Calculated properties

Formula; Space group; Theory; Theoretical E_g^G₀W₀ [eV]; expt.
hexagonal InGaO3; P63/mmc; G0W0@r²SCAN; 3.69; InGaO3 (β-Ga2O3 type, C2/m): band gap 3.3 eV (approximate)
CaPb2O2Br2; Pnma, no. 62; G0W0@r²SCAN; 4.48; -
Bi3SbTe6; P21/m, no. 11; G0W0@r²SCAN; 1.00; -
lead bismuth selenide Pb3Bi2Se6; R-3m, no. 166; G0W0@r²SCAN; 0.83; -